Zr3TaC3N (R3m) by r²SCAN -> r2SCAN resistivity of a square wire of width 8 nm at 300 K 43.1 μΩ cm
Ti3GaN (titanium gallium nitride) (Cmcm) by r²SCAN -> r2SCAN resistivity of a square wire of width 8 nm at 300 K 20.6 μΩ cm
anti-CdI2-type dititanium oxide (P-3m1) by r²SCAN -> r2SCAN resistivity of a square wire of width 8 nm at 300 K 22.6 μΩ cm